Computed values

WC(10-10) with a FeCo(110) overlayer / r2SCAN+rVV10 / interfacial work of separation 4.86 J m⁻² / shortest film–substrate distance 1.89 Å / contact potential across the interface -0.39 eV
TiN(001)/Ti-terminated CaTiO3(010) stack / r2SCAN+rVV10 / equilibrium interface separation deq 1.86 Å
In0.3125Al0.6875As/CdS0.5Se0.5 on InP(110) / HSE06 + SOC (remark: this method failed a lab check: barrier for electrons) / conduction band discontinuity ΔEc (positive if higher in the second layer) -0.777 eV
NaHF2(01-12) with a LaGa2(10-11) overlayer / r2SCAN+rVV10 / shortest film–substrate distance 2.52 Å / interface dipole potential step ΔV 1.13 eV
interfacial Ge occupying the Ga site at the Pt(001)/GaN(0001) contact, areal density 1.42 × 10¹⁴ cm⁻² / HSE06 (remark: a coarse k-mesh; a lone dopant may differ; an idealized interface; the same calculation in r2SCAN failed its lab check on Si and Ge) / Schottky barrier height change for electrons relative to the clean interface -0.19 eV
film of Cu on Cd2SeTe(001) / r2SCAN / interfacial energy 1.13 J m⁻²
film of NiAs2 on SiGe(110) / r2SCAN with HSE06 band edges (remark: this method failed its lab check) / n-SBH 0.72 eV / p-SBH 0.32 eV
I4/mmm Rb2HgO2(001) on P42/nmc HfO2(001) / r2SCAN+rVV10 / interfacial work of separation 0.22 J m⁻² / shortest film–substrate distance 3.01 Å / interface dipole potential step ΔV -0.82 eV